DFT results

amorphous InGaZnO_x (In/Ga/Zn molar ratio 2/3/1), H atom (neighbours Zn at 1.82 Å (which has 3 O), In at 2.05 Å (5 O); nearest O at 2.47 and 2.51 Å) at an O vacancy with one H 2.5 Å away (charge -1; as H on metal; the missing O was bonded to 2 In, 1 Ga and 1 Zn; the metals nearest to the vacant site are In at 1.6 Å, Ga at 1.7 Å, Zn at 2.3 Å, In at 2.6 Å and In at 3.5 Å) | HSE06 on r²SCAN geometries (remark: such values missed their lab check, which had only other elements; a learned potential made the glass; metals trap two of the electrons, and in HSE06 such forms are almost never as stable as charge +1) | ²H quadrupole coupling C_Q (eQV_zz/h): 0.036 MHz | EFG asymmetry parameter η: 0.56